First-principles data

At the optB88-vdW//rev-vdW-DF2 level, the surface reaction CH2CHCH2O(ads) + O(ads) → CH2CHCHO(ads) + OH(ads) on Ru(0001) (remark: not checked against measurements) shows a ΔE_rxn (species adsorbed separately) of 0.35 eV.